Simulation summary

Formula & Case & Functional & Remark & d(vac–Sn) for the 2 Sn atoms closest to the vacancy [Å] & Distance from the vacancy to the 3rd nearest Sn atom [Å] & Distance from the vacancy to the nearest O atom [Å] \\
\hline
cassiterite (SnO$_2$) & vacancy on the O sublattice, neutral & HSE06 & a lower structure may have been missed; this charge state may not be the stable one & 2.00 & 2.04 & 2.63 \\